Calculated properties

HSE06 + Boltzmann transport with a constant mean free path gives LaRu4P12 in Im-3 (r2SCAN structure) (remark: the same calculation in r2SCAN missed its lab check) an ordinary weak-field Hall coefficient at 295 K (negative if electron-like) of -1.49 ×10⁻¹⁰ m³/C.
r2SCAN + Boltzmann transport with a constant relaxation time gives SrZn2Ge2 in I4/mmm (r2SCAN structure) (remark: this method missed its lab check on Hall coefficients for a constant mean free path) an ordinary weak-field Hall coefficient at 295 K (negative if electron-like) (field along a) of 9.15 ×10⁻¹⁰ m³/C, an ordinary weak-field Hall coefficient at 295 K (negative if electron-like) (field along c) of 1.92 ×10⁻¹⁰ m³/C and an ordinary weak-field Hall coefficient at 295 K (negative if electron-like) (averaged over directions) of 6.74 ×10⁻¹⁰ m³/C.
r2SCAN + Boltzmann transport with a constant relaxation time predicts that LiPd in P-6m2 (r2SCAN structure) (remark: this method missed its lab check on Hall coefficients for a constant mean free path; so anisotropic that a polycrystal's value can lie far from the mean) has an ordinary weak-field Hall coefficient at 295 K (negative if electron-like) (field along a) of -1.30 ×10⁻¹⁰ m³/C, an ordinary weak-field Hall coefficient at 295 K (negative if electron-like) (field along c) of -1.86 ×10⁻¹⁰ m³/C and an ordinary weak-field Hall coefficient at 295 K (negative if electron-like) (averaged over directions) of -1.49 ×10⁻¹⁰ m³/C.
r2SCAN + Boltzmann transport with a constant mean free path gives LiIr3 in Imm2, #44 (r2SCAN-relaxed structure, a < c < b) (remark: this method missed its lab check) an ordinary weak-field Hall coefficient at 295 K (negative if electron-like) (field along a) of 1.71 ×10⁻¹⁰ m³/C, an ordinary weak-field Hall coefficient at 295 K (negative if electron-like) (field along b) of 0.583 ×10⁻¹⁰ m³/C, an ordinary weak-field Hall coefficient at 295 K (negative if electron-like) (field along c) of 1.97 ×10⁻¹⁰ m³/C and an ordinary weak-field Hall coefficient at 295 K (negative if electron-like) (averaged over directions) of 1.42 ×10⁻¹⁰ m³/C.
HSE06 + Boltzmann transport with a constant mean free path predicts that NiBi2 in C2/m, #12 (relaxed using the r2SCAN functional, b the shortest axis and a the longest) (remark: the same calculation in r2SCAN missed its lab check; the mean Hall coefficient's sign depends on the scattering that is assumed) has an ordinary weak-field Hall coefficient at 295 K (negative if electron-like) (averaged over directions) of -1.68 ×10⁻¹⁰ m³/C.
LAK + Boltzmann transport with a constant mean free path predicts that NbRh in Pmma (r2SCAN structure, axes b < c < a) (remark: the same calculation in r2SCAN missed its lab check) has an ordinary weak-field Hall coefficient at 295 K (negative if electron-like) (field along a) of 0.048 ×10⁻¹⁰ m³/C, an ordinary weak-field Hall coefficient at 295 K (negative if electron-like) (field along b) of 1.94 ×10⁻¹⁰ m³/C, an ordinary weak-field Hall coefficient at 295 K (negative if electron-like) (field along c) of 1.19 ×10⁻¹⁰ m³/C and an ordinary weak-field Hall coefficient at 295 K (negative if electron-like) (averaged over directions) of 1.06 ×10⁻¹⁰ m³/C.
LAK + Boltzmann transport with a constant mean free path predicts that RbAu5 in P6/mmm (r2SCAN structure) (remark: the same calculation in r2SCAN missed its lab check; a component's sign depends on the scattering that is assumed) has an ordinary weak-field Hall coefficient at 295 K (negative if electron-like) (field along a) of -0.687 ×10⁻¹⁰ m³/C, an ordinary weak-field Hall coefficient at 295 K (negative if electron-like) (field along c) of -1.58 ×10⁻¹⁰ m³/C and an ordinary weak-field Hall coefficient at 295 K (negative if electron-like) (averaged over directions) of -0.986 ×10⁻¹⁰ m³/C.
r2SCAN + Boltzmann transport with a constant relaxation time predicts that ordered Zr0.5Ti0.5Te2 in P2/m, #10 (relaxed using the r2SCAN functional, b the shortest axis and a the longest) (remark: this method missed its lab check on Hall coefficients for a constant mean free path; without dispersion, so weakly bound layers or chains may lie too far apart; so anisotropic that a polycrystal's value can lie far from the mean) has an ordinary weak-field Hall coefficient at 295 K (negative if electron-like) (averaged over directions) of -2.97 ×10⁻¹⁰ m³/C.
r2SCAN + SOC + Boltzmann transport with a constant mean free path predicts that Ti2CdC MAX phase (relaxed using the r2SCAN functional) (remark: the same calculation in r2SCAN missed its lab check; a component's sign depends on the scattering that is assumed; so anisotropic that a polycrystal's value can lie far from the mean) has an ordinary weak-field Hall coefficient at 295 K (negative if electron-like) (field along a) of 6.27 ×10⁻¹⁰ m³/C, an ordinary weak-field Hall coefficient at 295 K (negative if electron-like) (field along c) of 0.843 ×10⁻¹⁰ m³/C and an ordinary weak-field Hall coefficient at 295 K (negative if electron-like) (averaged over directions) of 4.46 ×10⁻¹⁰ m³/C.
LAK + Boltzmann transport with a constant mean free path gives Hf3As2 in Pnma, #62 (relaxed using the r2SCAN functional, b the shortest axis and a the longest) (remark: the same calculation in r2SCAN missed its lab check) an ordinary weak-field Hall coefficient at 295 K (negative if electron-like) (field along a) of -6.25 ×10⁻¹⁰ m³/C, an ordinary weak-field Hall coefficient at 295 K (negative if electron-like) (field along b) of -22.5 ×10⁻¹⁰ m³/C, an ordinary weak-field Hall coefficient at 295 K (negative if electron-like) (field along c) of -1.57 ×10⁻¹⁰ m³/C and an ordinary weak-field Hall coefficient at 295 K (negative if electron-like) (averaged over directions) of -10.1 ×10⁻¹⁰ m³/C.
r2SCAN + SOC + Boltzmann transport with a constant relaxation time gives La5Ru3Al2 in I213, #199 (relaxed using the r2SCAN functional) (remark: the same calculation in r2SCAN missed its lab check on Hall coefficients for a constant mean free path) an ordinary weak-field Hall coefficient at 295 K (negative if electron-like) of 0.265 ×10⁻¹⁰ m³/C.
r2SCAN + Boltzmann transport with a constant mean free path predicts that La4Sb3 in I-43d, #220 (relaxed using the r2SCAN functional) (remark: this method missed its lab check; without dispersion, so weakly bound layers or chains may lie too far apart; the mean Hall coefficient's sign depends on the scattering that is assumed; the bands' parts of the mean Hall coefficient nearly cancel, so unequal scattering could change even its sign) has an ordinary weak-field Hall coefficient at 295 K (negative if electron-like) of -1.56 ×10⁻¹⁰ m³/C.
LAK + Boltzmann transport with a constant mean free path predicts that CaRh2P2 in I4/mmm, #139 (relaxed using the r2SCAN functional) (remark: the same calculation in r2SCAN missed its lab check; so anisotropic that a polycrystal's value can lie far from the mean) has an ordinary weak-field Hall coefficient at 295 K (negative if electron-like) (field along a) of 0.767 ×10⁻¹⁰ m³/C, an ordinary weak-field Hall coefficient at 295 K (negative if electron-like) (field along c) of 3.71 ×10⁻¹⁰ m³/C and an ordinary weak-field Hall coefficient at 295 K (negative if electron-like) (averaged over directions) of 1.75 ×10⁻¹⁰ m³/C.
r2SCAN + SOC + Boltzmann transport with a constant mean free path predicts that NiAs-type IrSb (relaxed using the r2SCAN functional) (remark: the same calculation in r2SCAN missed its lab check; the lattice has imaginary phonons at 295 K in one or more functionals; a component's sign depends on the scattering that is assumed) has an ordinary weak-field Hall coefficient at 295 K (negative if electron-like) (field along a) of -0.247 ×10⁻¹⁰ m³/C, an ordinary weak-field Hall coefficient at 295 K (negative if electron-like) (field along c) of 0.997 ×10⁻¹⁰ m³/C and an ordinary weak-field Hall coefficient at 295 K (negative if electron-like) (averaged over directions) of 0.168 ×10⁻¹⁰ m³/C.
PBEsol + Boltzmann transport with a constant mean free path predicts that Y2Zn17 in R-3m, #166 (relaxed using the r2SCAN functional) (remark: the same calculation in r2SCAN missed its lab check; the mean Hall coefficient's sign depends on the scattering that is assumed; may not be converged) has an ordinary weak-field Hall coefficient at 295 K (negative if electron-like) (field along a) of 0.725 ×10⁻¹⁰ m³/C, an ordinary weak-field Hall coefficient at 295 K (negative if electron-like) (field along c) of 2.46 ×10⁻¹⁰ m³/C and an ordinary weak-field Hall coefficient at 295 K (negative if electron-like) (averaged over directions) of 1.30 ×10⁻¹⁰ m³/C.
PBEsol + Boltzmann transport with a constant relaxation time predicts that TaNi2 in I4/mmm, #139 (relaxed using the r2SCAN functional) (remark: the same calculation in r2SCAN missed its lab check on Hall coefficients for a constant mean free path; the lattice has imaginary phonons at 295 K in one or more functionals) has an ordinary weak-field Hall coefficient at 295 K (negative if electron-like) (field along a) of 2.76 ×10⁻¹⁰ m³/C, an ordinary weak-field Hall coefficient at 295 K (negative if electron-like) (field along c) of 2.36 ×10⁻¹⁰ m³/C and an ordinary weak-field Hall coefficient at 295 K (negative if electron-like) (averaged over directions) of 2.62 ×10⁻¹⁰ m³/C.